GaAlN2 (P3m1), P3m1 order with 12% unlike pairs by PET-OMAD-S (machine-learned potential) -> energy relative to the P3m1 order with 25% unlike pairs -0.516 meV/atom